Cs2NaScCl6 double perovskite (space group Fm-3m), on the lattice of Cs2NaTbCl6
functional: r2SCANh
calculated smallest valence-to-conduction band gap at the same k-point: 5.254 eV

tetragonal La2Hf2O5Se2 (space group I4/mmm), +1.5% equibiaxial strain in (001), other strain components zero
functional: DFT (PBEsol)
conduction-band effective mass: 0.61 mₑ

trigonal In2Al4As3Sb3 (space group P3m1)
functional: DFT (r2SCAN)
elastic tensor component C33: 117.9 GPa
elastic tensor component C44: 28.42 GPa
Poisson's ratio (Voigt–Reuss–Hill average): 0.266
Vickers hardness (empirical model): 4.892 GPa
longitudinal sound velocity v_l (polycrystalline): 4.704 km s⁻¹
transverse sound velocity v_t of the polycrystalline aggregate: 2.656 km s⁻¹

β-TaNO (space group P21/c), +0.75% shear strain between [001] and [010]
functional: DFT (PBEsol)
strain energy: 0.215 meV/atom
τ_shear: 0.868 GPa